Crystal, Space group, Case, Theory, Remark, Result
Ba2TiSnO6, P4/mmm, +1.8% shear strain between [001] and [110], PBEsol, doubtful, hole mass (harmonic mean over directions) 1.098 m_e
BiNaO6Sc2, R3, -, LDA, doubtful, hole mass (harmonic mean over directions) 4.596 m_e
K2O4U, Cmmm, -, r2SCAN, -, hole mass (harmonic mean over directions) 4.357 m_e
As4Ga4HgS, R3m, -, r2SCAN, -, hole mass (harmonic mean over directions) 0.112 m_e
γ-TeO2, P212121, +2% uniaxial strain along [001], mBJ, -, hole mass (harmonic mean over directions) 3.247 m_e; median energy of the optical transitions 7.713 eV
Ag2Cl6InNa, R3, -, PBEsol, doubtful, hole mass (harmonic mean over directions) 2.138 m_e
CsLiZnTe2, I-4m2, -, WC, -, hole mass (harmonic mean over directions) 0.415 m_e; shear modulus (Hill average) 14.95 GPa; Young's modulus (Hill average) 36.87 GPa; elastic constant C11 51.40 GPa; elastic constant C12 8.90 GPa
Ag2GeMgTe4, P1, -, r2SCAN, doubtful: the gap is so narrow that the bands may be inverted, hole mass (harmonic mean over directions) 0.159 m_e
PbSnS2, P-1, -, LDA, -, hole mass (harmonic mean over directions) 0.203 m_e
CGa2S, P-4m2, -, AM05, -, hole mass (harmonic mean over directions) 0.327 m_e
MgPbSnTe3, C2/c, "71% unlike-species pairs, C2 ordering", r2SCAN, -, hole mass (harmonic mean over directions) 0.115 m_e
C5H10N2Te2, C2/c, under 4 GPa, r²SCAN+D3(BJ), -, hole mass (harmonic mean over directions) 0.766 m_e
Ca3MoO6, C2/m, -, LDA, doubtful, hole mass (harmonic mean over directions) 4.251 m_e
Ga2Te5, I4/m, shear strain of +3.38% between the [001] and [100] directions, SCAN, doubtful, hole mass (harmonic mean over directions) 0.472 m_e
ilmenite-type O3SnZn, R-3, -3% strain applied along the [0001] axis, PBEsol+D3, -, "hole mass (harmonic mean over directions) 2.387 m_e; energy relative to the unstrained cell 4.931 meV/atom; uniaxial stress, positive in tension -5.055 GPa"
BrFeN3O3, P6_3mc, -, rVV10, doubtful, hole mass (harmonic mean over directions) 4.049 m_e